With HSE06, we obtain for an yttrium substitutional on hafnium (YHf) in hafnon (hafnium orthosilicate) (charge 0, spin 1/2, about C1 symmetry, nucleus: O with 1 Si at 1.60 Å, 1 Hf at 2.14 Å and 1 Y at 2.36 Å, 2.45 Å from the atom with the most spin) (remark: the defect's images may have set the spin's place) a ¹⁷O isotropic hyperfine coupling constant of -3.85 MHz, a ¹⁷O dipolar hyperfine coupling T (A∥ = a_iso + 2T) of -13.2 MHz, an oxygen-17 quadrupole coupling constant (QCC) of 3.65 MHz, an EFG asymmetry parameter η of 0.47, a ∫(ρ↑ − ρ↓) dV over the atom's Voronoi cell of 0.073 electrons and an integrated s spin density inside the atomic PAW sphere of 0.001 electrons.

Calculations on a free-standing HfO2 slab (parent phase: non-polar orthorhombic Pbcn, orientation: (011), cation layers: 8) (2 adsorbed H2O per face per 38 Å² surface unit cell, indices based on a 4.9 × 5.7 × 5.2 Å unit cell) with r2SCAN+rVV10 (remark: not checked against measurements; sensitive to the arrangement of H) yield a distance between cation planes 7 and 8, counting from the side with the higher vacuum potential of 1.863 Å.

With PBEsol on rescaled r2SCAN geometries, we obtain for carbon trapped by the nitrogen vacancy in MoN (molybdenum mononitride) in Pnma, no. 62 (C coordinated by 6 Mo, vacancy formation energy included, C from CH4 releasing H2, removed N referenced to elemental N) (remark: not checked against measurements; the defect's cell may have distorted, which slightly raises its energy) a solution energy E_sol excluding zero-point energy of 2.56 eV and a zero-point-corrected dissolution energy (zero-point term from r²SCAN) of 2.02 eV.

With r²SCAN, we obtain for polar orthorhombic (Pca21) Hf0.5Zr0.5O2 with La on 12.5% of the cation sites and compensating vacancies on 3.12% of the O sites (clamped to the polar phase's (001) plane at 0% biaxial strain, in its own lowest orientation, one quasi-random Hf14Zr14La4O62 cell) (remark: not checked against measurements) a total energy relative to the ferroelectric orthorhombic (Pca2_1) film of 0.0 meV per formula unit.

Calculations on adsorbed Sn cluster of size n = 5 on Pt(111) (most stable structure located, not reacted with the substrate) with GGA-PBEsol (remark: the same calculation in r2SCAN+rVV10 missed its lab check) yield an Eb = [n E_adatom/slab − E_cluster/slab − (n − 1) E_slab]/n of -0.27 eV, an energy required to detach a single atom from the cluster onto the bare surface as an isolated adatom of -0.42 eV and an energy required to break up into separate 3- and 2-atom clusters on the surface of -0.60 eV.

With PBEsol on HSE06 geometries, we obtain for Ga on Zr's site next to Ta on Zr's site in monoclinic ZrO2 in P21/c (charge +1, spin 1/2, about C1 symmetry, nucleus: O with 3 Zr at 2.04 to 2.18 Å, 2.93 Å from the atom with the most spin) (remark: a lower, rearranged state exists) a ¹⁷O isotropic hyperfine coupling constant of -2.36 MHz, a ¹⁷O dipolar hyperfine coupling T (A∥ = a_iso + 2T) of -6.81 MHz, an oxygen-17 quadrupole coupling constant (QCC) of -0.99 MHz and a ∫(ρ↑ − ρ↓) dV over the atom's Voronoi cell of 0.043 electrons.

Calculations on the reaction GeH4(g) + H* → GeH3* + H2(g) (exchange with a surface group; the molecule's Ge atom gives one of its own H atoms to the leaving group, and takes the surface's) at a surface N atom on AlN(000-1) under H coverage (three-quarter H coverage of the outermost atoms, 1.00 nm² cell) with transition-state theory on r2SCAN+rVV10 (remark: not checked against measurements; a lower path may exist) yield a log_10 r for barrier crossing from the gas phase (r in s⁻¹ per unoccupied site, p = 1 Torr, T = 1100 °C) of -2.1, a log_10 r for barrier crossing from the gas phase (r in s⁻¹ per unoccupied site, p = 1 Torr, T = 1350 °C) of -0.6, a log_10 r for barrier crossing from the gas phase (r in s⁻¹ per unoccupied site, p = 1 Torr, T = 1600 °C) of 0.5, a log10 k (s⁻¹) from an intermediate, T = 1100 °C of 3.1, a log10 k (s⁻¹) from an intermediate, T = 1350 °C of 4.8 and a log10 k (s⁻¹) from an intermediate, T = 1600 °C of 6.0.

With HSE06 on r2SCAN+rVV10 geometries, we obtain for wurtzite AlN co-doped with Ca (4.17% of cation sites) and Ge (4.17% of cation sites) (stress-free, single Al44Ca2Ge2N48 special quasirandom structure, collective polarization reversal through the hexagonal-BN-like intermediate) (remark: not checked against measurements) an energy barrier for polarization reversal of 244.7 meV per formula unit.

Calculations on adsorbed Re cluster of size n = 5 on Ir(111) (most stable structure located, not reacted with the substrate) with RPBE (remark: the same calculation in r2SCAN+rVV10 missed its lab check) yield an Eb = [n E_adatom/slab − E_cluster/slab − (n − 1) E_slab]/n of 0.87 eV, an energy required to detach a single atom from the cluster onto the bare surface as an isolated adatom of 1.37 eV, an energy per atom relative to the bulk metal of 1.29 eV, an average energy per atom needed to remove all atoms of the cluster from the surface to vacuum as free atoms of 5.75 eV and an energy required to break up into separate 3- and 2-atom clusters on the surface of 1.75 eV.

Calculations on Bi_1 on Ta(100) with transition-state theory on r2SCAN+rVV10 (remark: this method missed its lab check on barriers) yield a Γ_hop per path in the easiest direction at 25 °C of 4.6e-18 s⁻¹, a Γ_hop per path in the easiest direction at 100 °C of 4.6e-12 s⁻¹, a Γ_hop per path in the easiest direction at 250 °C of 3.2e-05 s⁻¹ and a Γ_hop per path in the easiest direction at 400 °C of 0.20 s⁻¹.

With DD-RSH-CAM, we obtain for an erbium substitutional on cadmium (ErCd) in ordered Mg0.75Cd0.25Te in P-43m, no. 215 (chemically ordered alloy) (remark: a charge may not be stable; this method missed its lab check on levels) a ZPL (h⁺ capture at q = 0) of 3.15 eV, a reorganization energy for hole capture by the q = 0 defect of 0.78 eV, a mean phonon energy ħω for hole capture at q = 0 of 19 meV, a Huang–Rhys factor (lower bound) for hole capture in the 0 charge state of 41.8, a crossing-point barrier for nonradiative multiphonon hole capture by the center in charge state 0 of 1.79 eV and an emission maximum assuming radiative hole capture by a center of charge 0 of 2.37 eV.

Calculations on an H on metal at an O vacancy holding two H (charge +2) in a-InGaZnO (In:Ga:Zn = 3:2:1) with HSE06 on r2SCAN geometries (remark: such values missed their lab check, which had only other elements; a learned potential made the glass) yield a mean magnitude of the ²H quadrupolar coupling constant C_Q over 8 sites of 0.065 MHz, a lower end of the range of ²H C_Q magnitudes at 8 sites of 0.021 MHz, a maximum magnitude of the ²H quadrupolar coupling constant C_Q over 8 sites of 0.090 MHz and a standard deviation (1σ) of the magnitude of the ²H quadrupolar coupling constant C_Q over 8 sites of 0.021 MHz.

With r2SCAN+rVV10, we obtain for the reaction N-H* + B(OiPr)3 → N-B(OiPr)2* + iPrOH (first ligand exchange) on (0001) surface of β-Si3N4 covered with NH2 (6.0 nm⁻²) and NH (6.0 nm⁻²) (periodic cell with a 1.50 nm² cross section) (remark: not checked against measurements) a reactant adsorption energy (negative if bound) of -0.80 eV, an overall reaction energy ΔE (isolated reactants → isolated products) of -0.06 eV, a reaction energy from isolated reactants to adsorbed products (before desorption) of -0.54 eV and a ΔE_des (gaseous product) of 0.48 eV.

With r²SCAN, we obtain for AlP (F-43m) with Mg replacing 3.12% of the Al atoms (7.6×10²⁰ cm⁻³) (neutral dopants on a regular lattice, r2SCAN cell of the dopant-free crystal, SOC off) (remark: the same calculation in HSE06 missed its lab check) a theoretical doping-induced change in the separation of the host-like conduction and valence band edges of -0.034 eV.

Calculations on a free-standing 2 nm diameter [111] nanowire of IrAl in Pm-3m (122 atoms per repeat, as Al61Ir61) with r²SCAN yield a density of states at the Fermi level of 0.191 states/(eV atom).

With r²SCAN, we obtain for a Ga atom (with a share of the trapped electrons; neighbours O at 1.86, 1.89 and 1.91 Å; nearest metal Ga at 2.38 Å; 1.63 Å from the defect) at an O vacancy holding one H (charge -1; as H on metal; the missing O was bonded to 1 In and 2 Ga; nearest metals Ga at 1.4 Å, Ga at 1.6 Å, In at 2.4 Å, Ga at 2.8 Å and Ga at 3.4 Å) in amorphous In-Ga mixed oxide with a molar In-to-Ga ratio of 1:5 (remark: a learned potential made the glass; metals trap two of the electrons, and in HSE06 such forms are almost never as stable as charge +1) an increase in s-electron count within the atomic sphere relative to the same atom without the defect of 0.11.

Calculations on the reaction CHCHCCHO* → CHCHCCO* + H* on Rh(100) with rev-vdW-DF2 (remark: not checked against measurements) yield a ΔEr (each adsorbed species calculated separately) of 0.18 eV.

Calculations on the gas-phase protolysis MoH2(EtCp)2 + HI → MoH(EtCp)2I + H2 with transition-state theory with Eckart tunneling on r2SCAN-D4//ωB97X-D3(BJ) (remark: the same calculation in ωB97M-V missed its lab check on rates) yield a log10 of the bimolecular rate constant in cm³/(molecule·s) at 100 °C (high-pressure limit) of -22.9, a log10 of the bimolecular rate constant in cm³/(molecule·s) at 200 °C (high-pressure limit) of -20.9, a log10 of the bimolecular rate constant in cm³/(molecule·s) at 300 °C (high-pressure limit) of -19.6 and a log10 of the bimolecular rate constant in cm³/(molecule·s) at 400 °C (high-pressure limit) of -18.6.

With GGA-PBEsol, we obtain for the band of the symmetric N-C stretch of CH3 bonded to N (3 modes per cell) at the reacting site after the step O-SiMe3* + Sn(NMe2)4 → O-Sn(NMe2)3* + SiMe3(NMe2) (earlier: SiMe3(NMe2) binds at O-H and loses NMe2 as HNMe2) on α-cristobalite SiO2(101) with 4.9 single silanols per nm² (1.6 nm² cell) (remark: not checked against measurements; the product may have lower forms; rough, from few k-points) a sum of the two in-plane components of the infrared intensity per cell of 220 km/mol.

Calculations on the bimolecular gas-phase exchange MoI4 + BCl3 → MoClI3 + BCl2I with transition-state theory with Eckart tunneling on r2SCAN-D4//ωB97X-D3(BJ) (remark: not checked against measurements) yield a log10 of the bimolecular rate constant in cm³/(molecule·s) at 100 °C (high-pressure limit) of -21.5, a log10 of the bimolecular rate constant in cm³/(molecule·s) at 200 °C (high-pressure limit) of -20.0, a log10 of the bimolecular rate constant in cm³/(molecule·s) at 300 °C (high-pressure limit) of -18.9 and a log10 of the bimolecular rate constant in cm³/(molecule·s) at 400 °C (high-pressure limit) of -18.2.

Calculations on the ligand transfer F* + SiHCl(CH3)2 → Cl* + SiHF(CH3)2, which hands Cl to a top Al atom (originally bonded to 6 F) on α-AlF3(01-12) at its sixfold site (1.92 nm² cell) with ωB97M-V//r2SCAN+rVV10 (remark: not checked against measurements) yield a ΔE of the deepest bound state found vs. the separated reactants of -1.72 eV and a ΔEr from the lowest-energy bound state found to the separated products of 1.65 eV.

With RPBE, we obtain for a 4-atom Mg cluster on Mo(110) (unreacted with the surface) (remark: the same calculation in r2SCAN+rVV10 missed its lab check; a larger cell may hold a lower, longer shape) a total energy difference, heaped or upright configuration minus flat-lying configuration of 1.24 eV.

With r2SCAN+rVV10, we obtain for Fe_6 cluster on the bare buckled-dimer Si(100) surface in its p(2×2) cell (lowest-energy structure lying parallel to the surface) (remark: an atom lies within the surface; the lowest form lies wholly beneath the top layer; its magnetic state differs between methods; the flat form isn't level) a shortest Fe-Fe distance in the cluster of 2.57 Å, a closest contact with a surface Si atom of 2.29 Å, a net Hirshfeld spin moment of the cluster of 8.1 Bohr magnetons and a cluster–substrate binding energy excluding the relaxation of the detached cluster (positive = bound) of 18.08 eV.

With RPBE//rev-vdW-DF2, we obtain for the reaction Hf(CH3O)(MeCp)2(CH3)* → Hf(CH3O)(MeCp)2(CH2)* + H* on Si-terminated HfSi(210) (axes b < c < a) (remark: this method puts whole depositions too far uphill) a ΔEr (each adsorbed species calculated separately) of -0.04 eV.